DFT results

Calculations on a shorted capacitor of wurtzite Al0.67Sc0.33N (0001) on Mo(110) and under Al(111) (8 cation planes thick, ordered alloy with zigzag chains of the rarer cation, bcc Mo and fcc Al strained to fit the film, abrupt single-domain model, polarized away from the top interface, at the interface that the polarization points away from) with r2SCAN+rVV10 (remark: not checked against measurements; an electrode reconstructed) yield an areal density of contacts from the film's N to the electrode's Al of 10.9 per nm², a shortest length of contacts from the film's N to the electrode's Al of 1.92 Å, a mean length of contacts from the film's N to the electrode's Al of 1.94 Å, an areal density of contacts from the film's Sc to the electrode's Al of 14.5 per nm², a shortest length of contacts from the film's Sc to the electrode's Al of 2.93 Å and a mean length of contacts from the film's Sc to the electrode's Al of 3.25 Å.